DFT results

Cu2AuTaTe4 (space group P-42m) was studied in r²SCAN+rVV10, where its K_0 equals 37 GPa.
Cu3HfO4 (space group C2/m) was studied in r²SCAN, where its total magnetic moment per atom equals 0.00 μB/atom.
Within HSE06, Sr6Nb2O11 (space group P1) is found to have a calculated E_g^dir of 4.41 eV.
Within HSE06, monoclinic magnesium cadmium beryllium sulfide MgCdBe₂S₄ (space group P2₁) (carriers: electrons) is found to have a HSE06 conduction-band effective mass in the light-mass direction of 0.29 m_0, an effective mass m* of electrons along the axis of largest mass from the HSE06 hybrid functional of 0.45 m_0, an assured m*_DOS,e (HSE06) of 0.35 m_0, a HSE06 Fermi surface complexity factor for electrons of 0.9, an assured n-type complexity factor calculated with the HSE06 hybrid functional of 0.9 and a minimum vertical separation between the two lowest conduction bands near the CBM (HSE06) of 0.42 eV.
Within r²SCAN, tetragonal lithium magnesium rhodium fluoride LiMg₄RhF₁₂ (space group I4₁md) is found to have a ΔH_f of -3.31 eV per atom.
trigonal Cu₃TmI₃Cl₃ (space group P3̄1m) was studied in r²SCAN, where its volume equals 29.6 A^3/atom.
tetragonal La-Tl compound La₅Tl₃ (space group I4/mcm) was studied in r²SCAN, where its total magnetic moment per atom equals 0.14 μB/atom.
Within r²SCAN, cubic Cr-Ga compound CrGa₄(310) (space group Im3̄m) (non-spin-polarized) is found to have an E_vac − E_F of 3.91 eV.
Within HSE06, rhombohedral potassium sodium tin oxide K₇NaSn₈O₁₂ (space group R32) is found to have a volume of 21.1 A^3/atom.
GaAlSeS (space group P63mc) (start: r²SCAN) was studied in G0W0 from r²SCAN, where its minimum direct G0W0 band gap (r2SCAN starting point) equals 3.45 eV and its E_g,dir − E_g (G0W0 on r2SCAN) equals 0.74 eV.
As measured, KCoO2 (tetragonal, P4/nmm) has a density of 3.65 g/cm³ (powder, directly measured, not X-ray density). Within r²SCAN+U, KCoO2 (space group P63/mmc) is found to have a crystal density of 4.91 g/cc and a formation energy with respect to competing phases of 73 meV atom⁻¹.
schafarzikite-type ZnSb₂O₄ was studied in r²SCAN+rVV10, where its ΔH_f equals -1.52 eV per atom.
tetragonal lanthanum cobalt nitride LaCoN (space group P4₂/mmc) was studied in r²SCAN, where its rigidity modulus equals 56 GPa and its Young's modulus (Y) equals 147 GPa.
tetragonal AgThSbO (space group P4/nmm) was studied in HSE06, where its calculated E_g^dir equals 0.33 eV and its calculated fundamental gap including spin–orbit effects equals 0.00 eV.
Sr3NiCu2 (space group Cmcm) was studied in r²SCAN, where its volume equals 27.4 A^3/atom.
Within r²SCAN, rhombohedral K₃B₆O₁₀Br(112̄0) (space group R3m) is found to have a specific surface energy of 1.08 J/m^2.